Simulation summary

Formula & Space group & Case & Functional & Remark & Harmonic vibrational frequency [1/cm] & Harmonic frequency with the defect's H replaced by D [1/cm] \\
\hline
α-quartz SiO$_{2}$ & P3$_{2}$21, trigonal & As$_{Si}$-H$_{i}$ pair, charge 0, C1 symmetry, local vibrational mode: the 2nd highest of 4, in a phonon gap & r2SCAN & its lab check passed, but had no case like this & 1014 & 985 \\